- β-Si₃N₄(0001) with surface densities of 6.0 NH₂/nm² and 6.0 NH/nm², etch step (*N)2(*NH)SiF + CH2F2(g) → (*N)2SiF2 + *NH(CH2F) (CH2F2 breaking the Si-N back bond (to *NH)), cell area 1.50 nm²: RPBE//r²SCAN+rVV10 (remark: r2SCAN+rVV10 missed its lab check on barriers; other bonds change too) reverse reaction barrier 1.79 eV